Computed values

With rev-vdW-DF2, we obtain for CO adsorbed on Rh(111) precovered with 3.0 Cl per nm² (1.01 nm² cell) a smallest bond length between C of the adsorbate and Rh of the surface of 2.07 angstrom and a r(C–O) within the adsorbate of 1.19 angstrom.